When TlYTe2 in R3m, rhombohedral is calculated with DFT (PBEsol), the shear modulus (Hill average) is 18.39 GPa, the Young's modulus (Hill average) is 46.95 GPa, the elastic constant C11 is 54.16 GPa, the elastic constant C12 is 21.25 GPa and the elastic constant C13 is 25.27 GPa.
We ran PET-OMAD-S (machine-learned potential) on Ba2CuO2F in R-3m and found that its shear modulus (Hill average) is 14.91 GPa, its Young's modulus (Hill average) is 40.82 GPa, its elastic constant C11 is 83.85 GPa, its elastic constant C12 is 52.94 GPa, its elastic constant C13 is 35.41 GPa and its elastic constant C33 is 62.81 GPa.
We ran SevenNet-0 (machine-learned potential) on Ga2SiO5 in Pnnm and found that its shear modulus (Hill average) is 59.37 GPa, its Young's modulus (Hill average) is 152.8 GPa, its highest zone-centre vibration of the computed cell is 982.1 cm⁻¹, its Poisson's ratio (Hill average) is 0.287, its longitudinal speed of sound in a polycrystal is 6.838 km/s and its transverse speed of sound in a polycrystal is 3.738 km/s.
When Ca2Pt3Cu in R-3m, rhombohedral is calculated with PET-OMAD-S (machine-learned potential), the shear modulus (Hill average) is 55.18 GPa, the Young's modulus (Hill average) is 143.8 GPa, the elastic constant C11 is 225.2 GPa, the elastic constant C12 is 89.79 GPa, the elastic constant C13 is 68.48 GPa and the elastic constant C33 is 197.0 GPa.
We ran PET-MAD-S 1.6 (machine-learned potential) on Y2Cu2Te3S in Cm, monoclinic and found that its shear modulus (Hill average) is 29.70 GPa, its Young's modulus (Hill average) is 75.85 GPa, its highest zone-centre vibration of the computed cell is 284.7 cm⁻¹, its energy of mixing from YCuS2 and YCuTe2 in the P3m1 structure is 44.99 meV/atom, its Poisson's ratio (Hill average) is 0.277 and its longitudinal speed of sound in a polycrystal is 4.069 km/s.
We ran SevenNet-l3i5 (machine-learned potential) on Cs2MgPbSeS3 in Cm and found that its shear modulus (Hill average) is 5.89 GPa, its Young's modulus (Hill average) is 15.69 GPa, its highest zone-centre vibration of the computed cell is 307.9 cm⁻¹, its energy of mixing from Cs2MgPbSe4 and Cs2MgPbS4 in the I-42m structure is 0.980 meV/atom, its Poisson's ratio (Hill average) is 0.333 and its longitudinal speed of sound in a polycrystal is 2.377 km/s.
When TaMoCN in Pmm2, orthorhombic is calculated with PET-OMat-S (machine-learned potential), the shear modulus (Hill average) is 225.6 GPa, the Young's modulus (Hill average) is 555.4 GPa, the Poisson's ratio (Hill average) is 0.231, the longitudinal speed of sound in a polycrystal is 7.415 km/s, the transverse speed of sound in a polycrystal is 4.385 km/s and the elastic Debye temperature is 655.9 K.
When LaRuBiO6 in P312, trigonal is calculated with DFT (PBEsol), the shear modulus (Hill average) is 47.22 GPa, the Young's modulus (Hill average) is 125.7 GPa, the elastic constant C11 is 220.7 GPa, the elastic constant C12 is 121.3 GPa, the elastic constant C13 is 90.91 GPa and the elastic constant C33 is 130.6 GPa.
When BaAcGaO4 in I4mm, tetragonal is calculated with MACE-MPA-0 (machine-learned potential), the shear modulus (Hill average) is 55.99 GPa, the Young's modulus (Hill average) is 145.1 GPa, the elastic constant C11 is 179.8 GPa, the elastic constant C12 is 73.22 GPa, the elastic constant C13 is 94.47 GPa and the elastic constant C33 is 186.6 GPa.
We ran SevenNet-0 (machine-learned potential) on W2MoB2 in P4/mbm, tetragonal and found that its shear modulus (Hill average) is 61.01 GPa, its Young's modulus (Hill average) is 171.3 GPa, its elastic constant C11 is 369.2 GPa, its elastic constant C12 is 284.5 GPa, its elastic constant C13 is 252.7 GPa and its elastic constant C33 is 369.6 GPa.
We ran DFT (PBEsol) on PbSnSTe in P21/m and found that its shear modulus (Hill average) is 28.29 GPa, its Young's modulus (Hill average) is 71.20 GPa, its Poisson's ratio (Hill average) is 0.258, its longitudinal speed of sound in a polycrystal is 3.486 km/s, its transverse speed of sound in a polycrystal is 1.990 km/s and its elastic Debye temperature is 216.3 K.
When Be4ZnSe5 in R3m is calculated with PET-OMat-S (machine-learned potential), the shear modulus (Hill average) is 45.33 GPa, the Young's modulus (Hill average) is 111.4 GPa, the elastic constant C11 is 133.8 GPa, the elastic constant C12 is 36.39 GPa, the elastic constant C13 is 30.85 GPa and the elastic constant C33 is 152.8 GPa.
We ran MACE-MPA-0 (machine-learned potential) on Sr3GeO in Imma and found that its shear modulus (Hill average) is 28.29 GPa, its Young's modulus (Hill average) is 70.86 GPa, its Poisson's ratio (Hill average) is 0.252, its longitudinal speed of sound in a polycrystal is 4.343 km/s, its transverse speed of sound in a polycrystal is 2.501 km/s and its elastic Debye temperature is 279.8 K.
When ZrTiGe2O8 in Immm is calculated with DFT (r2SCAN), the shear modulus (Hill average) is 120.5 GPa, the Young's modulus (Hill average) is 308.0 GPa, the Poisson's ratio (Hill average) is 0.278, the longitudinal speed of sound in a polycrystal is 8.514 km/s and the transverse speed of sound in a polycrystal is 4.719 km/s.
When CsRb2Na3As2 in R-3m is calculated with DFT (PBEsol), the shear modulus (Hill average) is 5.98 GPa, the Young's modulus (Hill average) is 15.47 GPa, the elastic constant C11 is 19.14 GPa, the elastic constant C12 is 6.92 GPa, the elastic constant C13 is 8.27 GPa and the elastic constant C33 is 30.28 GPa.
When Zr3Sc3Ru2Rh4 in I4/mmm, tetragonal is calculated with MACE-MPA-0 (machine-learned potential), the shear modulus (Hill average) is 59.14 GPa, the Young's modulus (Hill average) is 157.2 GPa, the elastic constant C11 is 234.9 GPa, the elastic constant C12 is 117.9 GPa, the elastic constant C13 is 109.6 GPa and the elastic constant C33 is 234.7 GPa.
We ran PET-OMat-S (machine-learned potential) on GaAlAsBi in R3m and found that its shear modulus (Hill average) is 25.45 GPa, its Young's modulus (Hill average) is 64.53 GPa, its elastic constant C11 is 81.41 GPa, its elastic constant C12 is 28.76 GPa, its elastic constant C13 is 26.43 GPa and its elastic constant C33 is 90.97 GPa.
We ran PET-OMAD-S (machine-learned potential) on Ag2AlBSe4 in I-4, tetragonal and found that its shear modulus (Hill average) is 17.07 GPa, its Young's modulus (Hill average) is 47.30 GPa, its elastic constant C11 is 92.14 GPa, its elastic constant C12 is 62.04 GPa, its elastic constant C13 is 58.03 GPa and its elastic constant C33 is 82.32 GPa.
When V2MoFe in Fm-3m is calculated with SevenNet-0 (machine-learned potential), the shear modulus (Hill average) is 16.78 GPa, the Young's modulus (Hill average) is 48.87 GPa, the elastic constant C11 is 251.2 GPa, the elastic constant C12 is 151.0 GPa, the elastic constant C44 is 6.33 GPa and the Poisson's ratio (Hill average) is 0.456.
When Ba4PCl5 in Immm, orthorhombic is calculated with MACE-MPA-0 (machine-learned potential), the shear modulus (Hill average) is 12.10 GPa, the Young's modulus (Hill average) is 31.33 GPa, the Poisson's ratio (Hill average) is 0.295, the longitudinal speed of sound in a polycrystal is 3.475 km/s, the transverse speed of sound in a polycrystal is 1.875 km/s and the elastic Debye temperature is 187.8 K.
We ran MEAM (force field) on Pd4Ni in I4/mmm, tetragonal and found that its shear modulus (Hill average) is 55.59 GPa, its Young's modulus (Hill average) is 152.1 GPa, its elastic constant C11 is 287.7 GPa, its elastic constant C12 is 126.3 GPa, its elastic constant C13 is 168.1 GPa and its elastic constant C33 is 229.9 GPa.
When SrAu in R-3m, rhombohedral is calculated with PET-MAD-S 1.6 (machine-learned potential), the shear modulus (Hill average) is 14.22 GPa, the Young's modulus (Hill average) is 37.31 GPa, the elastic constant C11 is 67.05 GPa, the elastic constant C12 is 42.06 GPa, the elastic constant C13 is 13.74 GPa and the elastic constant C33 is 43.44 GPa.
We ran DFT (PBEsol) on Sr2SH2 in I4/mmm, tetragonal and found that its shear modulus (Hill average) is 23.69 GPa, its Young's modulus (Hill average) is 60.92 GPa, its elastic constant C11 is 112.5 GPa, its elastic constant C12 is 11.72 GPa and its elastic constant C13 is 21.88 GPa.
When Ta2NbN3 in P63/mmc, hexagonal is calculated with PET-MAD-S 1.6 (machine-learned potential), the shear modulus (Hill average) is 220.5 GPa, the Young's modulus (Hill average) is 524.4 GPa, the elastic constant C11 is 505.0 GPa, the elastic constant C12 is 143.6 GPa, the elastic constant C13 is 161.7 GPa and the elastic constant C33 is 593.0 GPa.
We ran PET-OMat-S (machine-learned potential) on ZrNiCuAl in P-6m2, hexagonal and found that its shear modulus (Hill average) is 59.31 GPa, its Young's modulus (Hill average) is 154.2 GPa, its energy relative to the F-43m structure is 9.85 meV/atom, its Poisson's ratio (Hill average) is 0.300, its longitudinal speed of sound in a polycrystal is 5.597 km/s and its transverse speed of sound in a polycrystal is 2.994 km/s.
When Pb7STe6 in R-3m, rhombohedral is calculated with PET-OMAD-S (machine-learned potential), the shear modulus (Hill average) is 20.58 GPa, the Young's modulus (Hill average) is 53.25 GPa, the elastic constant C11 is 70.57 GPa, the elastic constant C12 is 23.11 GPa, the elastic constant C13 is 36.62 GPa and the elastic constant C33 is 53.51 GPa.
We ran PET-OMAD-S (machine-learned potential) on SiSe2 in Cc and found that its shear modulus (Hill average) is 13.59 GPa, its Young's modulus (Hill average) is 33.08 GPa, its Poisson's ratio (Hill average) is 0.217, its longitudinal speed of sound in a polycrystal is 3.128 km/s, its transverse speed of sound in a polycrystal is 1.881 km/s and its elastic Debye temperature is 207.0 K.
We ran PET-OMat-S (machine-learned potential) on ScPdCu in Cmcm, orthorhombic and found that its shear modulus (Hill average) is 36.57 GPa, its Young's modulus (Hill average) is 98.82 GPa, its Poisson's ratio (Hill average) is 0.351, its longitudinal speed of sound in a polycrystal is 4.719 km/s, its transverse speed of sound in a polycrystal is 2.260 km/s and its elastic Debye temperature is 296.5 K.
When BeAg2SiTe4 in I-42m, tetragonal is calculated with PET-OMAD-S (machine-learned potential), the shear modulus (Hill average) is 16.99 GPa, the Young's modulus (Hill average) is 45.86 GPa, the elastic constant C11 is 62.76 GPa, the elastic constant C12 is 41.50 GPa, the elastic constant C13 is 44.39 GPa and the elastic constant C33 is 73.67 GPa.
We ran DFT (PBEsol) on PbB2S4 in I422, tetragonal and found that its shear modulus (Hill average) is 28.11 GPa, its Young's modulus (Hill average) is 71.55 GPa, its elastic constant C11 is 80.10 GPa, its elastic constant C12 is 34.42 GPa, its elastic constant C13 is 24.62 GPa and its elastic constant C33 is 159.3 GPa.
When Ca3AlGa2Si2TaO14 in C2, monoclinic is calculated with PBE0, the shear modulus (Hill average) is 42.16 GPa, the Young's modulus (Hill average) is 112.1 GPa, the highest zone-centre vibration of the computed cell is 1008 cm⁻¹, the Poisson's ratio (Hill average) is 0.329, the longitudinal speed of sound in a polycrystal is 6.126 km/s and the transverse speed of sound in a polycrystal is 3.091 km/s.
When ScPd2Ga in P4/mmm, tetragonal is calculated with PET-OMAD-S (machine-learned potential), the shear modulus (Hill average) is 29.00 GPa, the Young's modulus (Hill average) is 80.74 GPa, the elastic constant C11 is 136.3 GPa, the elastic constant C12 is 114.3 GPa, the elastic constant C13 is 116.5 GPa and the elastic constant C33 is 165.5 GPa.